Simulation summary

## Rb2PN5 (space group Fmmm)
PBEsol+D3(BJ) results
remark: doubtful: it includes the strain energy of another functional's geometry
energy of mixing from RbN3 and RbP3 in the I4/mcm structure: 118.2 meV/atom